First-principles data

Compound  Space group  Method  Remark  Result
triclinic K₂Mn(SeO₄)₂·2H₂O  P1̄  r2SCAN+U  -  mean spins with what they induce (Mn) 5 μB
tetragonal AlFeMgO₄  P4₁22  r2SCAN+U  -  mean spins with what they induce (Fe) 5 μB
Sr6MgRu2O12  C2/m  DFT (r2SCAN)  -  mean spins with what they induce (Ru) 2.75 μB
CrTiF6  I4/mmm  r2SCAN+U  Some of its fitted couplings may be false, so none of these values can be relied on  mean spins with what they induce (Cr) 4 μB
monoclinic Ca₂GaMoO₆  P2₁/c  r2SCAN+U  -  mean spins with what they induce (Mo) 1 μB
orthorhombic CoFeO₈Sr₄  Cmmm  r2SCAN+U  -  mean spins with what they induce (Co) 3.9 μB; mean spins with what they induce (Fe) 3.1 μB
triclinic AgF₈K₂Pb  P1̄  DFT (r2SCAN)  -  mean spins with what they induce (Ag) 1 μB
trigonal Cl₆InRbV  P3̄1c  r2SCAN+U+rVV10  -  mean spins with what they induce (V) 3 μB
orthorhombic Ni₅Ru  Cmmm  DFT (r2SCAN)  -  mean spins with what they induce (Ru) 1.66 μB
orthorhombic Ba₄InIrO₈  Cmmm  DFT (r2SCAN)  -  mean spins with what they induce (Ir) 2 μB
triclinic AuF₆Ti  P1̄  r2SCAN+U+rVV10  -  mean spins with what they induce (Au) 1 μB
orthorhombic F₈Mg₂NaV  Cmmm  r2SCAN+U  -  mean spins with what they induce (V) 2 μB
monoclinic Cl₂Cs₃F₆W  C2/m  r2SCAN+U  -  mean spins with what they induce (W) 1 μB
cubic CEu₂I₃LiN₂  Fd3̄m  r2SCAN+U  -  mean spins with what they induce (Eu) 6.98 μB
monoclinic AsO₄Pd  C2/c  DFT (r2SCAN)  -  mean spins with what they induce (Pd) 1 μB
monoclinic Al₂CoF₉  C2/m  r2SCAN+U  -  mean spins with what they induce (Co) 4 μB
monoclinic Mg₂MnTe₃  Cc  DFT (r2SCAN)  -  mean spins with what they induce (Mn) 4.94 μB
triclinic FeO₆Sc₂Sn  P1  r2SCAN+U  -  mean spins with what they induce (Fe) 4 μB
rhombohedral CoMn₃Nb₂  R3̄m  DFT (r2SCAN)  With all its spins parallel, the crystal lies 9.2 meV per spin above this order in r2SCAN, which is far less than in the model. So its spins don't follow the model, and none of these values can be relied on  mean spins with what they induce (Mn) 2.01 μB; mean spins with what they induce (Co) 1.4 μB
La2MgMnSe5  Cmc21  DFT (r2SCAN)  -  mean spins with what they induce (Mn) 4.91 μB
Sr2CuWO6  I4/m  DFT (r2SCAN)  -  mean spins with what they induce (Cu) 0.95 μB
cubic Al₄Co₄La₃  I4̄3m  DFT (r2SCAN)  With all its spins parallel, the crystal lies 27 meV per spin above this order in r2SCAN, which is far less than in the model. So its spins don't follow the model, and none of these values can be relied on  mean spins with what they induce (Co) 0.78 μB
monoclinic BaCl₅Mn  Cc  r2SCAN+U+rVV10  -  mean spins with what they induce (Mn) 4 μB
NaMn2Mo2O10H3  C2/m  r2SCAN+U  -  mean spins with what they induce (Mn) 5 μB